Q: What does PBEsol ΔSCF on r2SCAN+rVV10 geometries give for a surface Mg atom (bonded to 5 O, and to Cl of the adsorbate; level with the adsorbate-free surface's top heavy atom; one of 4 alike) beside intact adsorbed HfCl4 on bare MgO(100) (coverage 0.71 per nm²) (remark: its lab check passed, but had no case like this; its calibration, in a metal, may not carry over; a bond of the surface opens)?
A: The core-level Mg 2p3/2 binding energy (from the vacuum level of the adsorbate-free surface, calibrated to one measured line) is 53.86 eV.